Task: estimate the SOGGA11 result for a Ta-for-Cu substitution (Ta_{Cu}) in wurtzite-stannite Cu2CdSiS4 (1/8 substitution) (remark: doubtful: the moment doesn't fit the electron count, so bands are partly filled on this k-mesh).
Answer: net μ_spin per cell 1.447 Bohr magnetons and maximum site-projected spin moment 0.560 Bohr magnetons

Task: estimate the HSE06 hybrid DFT result for a neutral Gd vacancy (V_{Gd}) (site 2 of 2) in Gd2ZnO4 (C2/m, No. 12) (28-atom simulation cell) (remark: doubtful).
Answer: net μ_spin per cell 46 Bohr magnetons and maximum site-projected spin moment 6.916 Bohr magnetons

Q: What does r2SCAN meta-GGA give for neutral antisite La on the Hf sublattice (La_{Hf}) in NaLaHf2O6 (Imm2, No. 44) (30-atom simulation cell)?
A: The net μ_spin per cell is 1 Bohr magnetons and the maximum site-projected spin moment is 0.442 Bohr magnetons.

Task: estimate the TM result for an As-for-Te substitution (As_{Te}) in InGaSTe (P-6m2, No. 187) (1/8 substitution) (remark: doubtful).
Answer: net μ_spin per cell 0.171 Bohr magnetons and maximum site-projected spin moment 0.030 Bohr magnetons

Task: estimate the r2SCAN+rVV10 result for a vanadium-for-Sn substitution in calcium orthostannate (Imma, No. 74) (1/4 substitution).
Answer: net μ_spin per cell 1 Bohr magnetons and maximum site-projected spin moment 0.850 Bohr magnetons

Task: estimate the r2SCAN meta-GGA result for a neutral Rb vacancy (V_{Rb}) in rubidium calcium chloride (R3c, No. 161) (30-atom simulation cell).
Answer: net μ_spin per cell 1 Bohr magnetons and maximum site-projected spin moment 0.142 Bohr magnetons

Task: estimate the MS-B86bl result for Al substituting for Ni (site 2 of 2) in Sc4CoNi3 (P4/mmm) (1 in 12) (remark: doubtful).
Answer: net μ_spin per cell 1.9 Bohr magnetons

Task: estimate the PBEsol+U result for a Sb-for-S substitution (Sb_{S}) in MgHgZn2S4 (I-42m, No. 121) (1/16 substitution) (remark: doubtful).
Answer: net μ_spin per cell 0.333 Bohr magnetons and maximum site-projected spin moment 0.081 Bohr magnetons